{"formula": "aminated m-HfO2(001) with 3.8 bridging NH2/nm² and 3.8 bridging OH/nm²", "case": "Hf atom (in C8H25HfN4; bonded to 4 N, and to O and N of the surface) of reacted Hf(NMe2)4 (turned into C8H25HfN4 (with H from the slab, on N and O)), surface concentration Γ = 0.95 nm⁻²", "xc": "r2SCAN on r2SCAN+rVV10 geometries", "remark": "the surface is metastable, as it has a lower form; other products may be lower", "ground-state Bader charge of Hf [e]": 2.48, "final-state partial charge on Hf from Bader analysis, including the charge of the core hole [e]": 2.50, "gain in QTAIM electron population of the adsorbate due to the core hole (exaggerates the charge transfer)": 0.25}